First-principles data

Task: estimate the r²SCAN+rVV10 result for a Lu3Pd4(001) slab (I4/mmm).
Answer: surface energy 1.65 J/m2